Ca2Ta2O7 (calcium pyrotantalate) (C2/m, monoclinic); HSE06 hybrid DFT; shortest interatomic distance: 1.833 Å
GdBiO4 (P2_1/c, monoclinic); DFT (PBEsol); shortest interatomic distance: 2.073 Å
TiPt2CuAl2 (P2/m); r2SCAN meta-GGA; shortest interatomic distance: 2.332 Å
Zn2SnAs3 (Cc, monoclinic); r2SCAN meta-GGA; shortest interatomic distance: 2.440 Å
Na4GaI5 (C2/m); HSE06 hybrid DFT; shortest interatomic distance: 3.242 Å
In5P3Sb2 (C2, monoclinic); r2SCAN meta-GGA; shortest interatomic distance: 2.569 Å
MnPt2Cu6 (C2/m, monoclinic); r2SCAN meta-GGA (remark: not the ground state); shortest interatomic distance: 2.504 Å
FeIr2Ni8 (C2/m); DFT (PBEsol); shortest interatomic distance: 2.452 Å
Sn2SiGe2 (C2/m, monoclinic); r2SCAN meta-GGA; shortest interatomic distance: 2.598 Å
HfH2Se2 (C2/m, monoclinic); HSE06 hybrid DFT; shortest interatomic distance: 0.745 Å
Ba4SrAu (P21/m); r2SCAN meta-GGA; shortest interatomic distance: 3.269 Å
In2AlAs3 (C2, monoclinic); HSE06 hybrid DFT; shortest interatomic distance: 2.473 Å
ZrTiN (C2/m, monoclinic); r2SCAN meta-GGA; shortest interatomic distance: 2.075 Å
SrP2 (P2_1/c, monoclinic); DFT (PBEsol); shortest interatomic distance: 2.190 Å
V2CuGa (P2_1/m, monoclinic); r2SCAN meta-GGA; shortest interatomic distance: 2.540 Å
Sc4FeGa (C2/c, monoclinic); r2SCAN meta-GGA; shortest interatomic distance: 2.473 Å
Ti2Ta2C3 (C2/m, monoclinic); r2SCAN meta-GGA; shortest interatomic distance: 2.111 Å
alpha-silver metavanadate; r2SCAN meta-GGA; shortest interatomic distance: 1.662 Å
Sc4CN (C2/m); r2SCAN meta-GGA; shortest interatomic distance: 2.245 Å
Ba5As2 (C2/c); r2SCAN meta-GGA; shortest interatomic distance: 3.329 Å
Y6AuSe5 (C2/m, monoclinic); DFT (PBEsol); shortest interatomic distance: 2.849 Å
Pb2SeTe (P2/m, monoclinic); HSE06 hybrid DFT; shortest interatomic distance: 3.088 Å
Sc2GaTe (Cmcm, orthorhombic), (010) face, 11.0 Å thick film; r2SCAN meta-GGA (remark: doubtful: two programs disagree under PBEsol); shortest interatomic distance: 2.600 Å
Pt7Ag4 (C2/m, monoclinic); r2SCAN meta-GGA; shortest interatomic distance: 2.726 Å